DFT results

YSc5N6 in #10, neutral yttrium on the scandium site (Y_Sc) (site 1 of 3), 24-atom simulation cell | optB88-vdW | calculated energy separation between the highest filled and lowest empty states 0.017 eV
cubic sodium selenoantimonate (001), 14.8 Å thick film | revPBE+D3(BJ) (remark: doubtful: it includes the strain energy of another functional's geometry) | surface energy 0.55 J m⁻²
Ge2STe (010) in #8, 4.0 Å thick film | LDA | E_vac − E_CBM 4.12 eV
NbNiAl2 in #119 | PBE | density of states within about 0.4 eV of the Fermi energy 0.804 states/eV per atom
B1 strontium oxide (110), 3.6 Å thick film | r2SCAN | ionization potential 3.27 eV
NbMoS4 in #12 | PBE+D3(BJ) | E_f -1.09 eV atom⁻¹
InGaSe2 in #164, 2D slab, thickness 1 layer | PBE+D3(BJ) (remark: doubtful) | ionization potential 6.05 eV
ScHO2 in #36, 2D slab, thickness 1 layer | rev-vdW-DF2 | average electron effective mass 0.86 m0